Mg8Si3GeO16 [Pm] by r²SCAN → median ħω of optical transitions 12.95 eV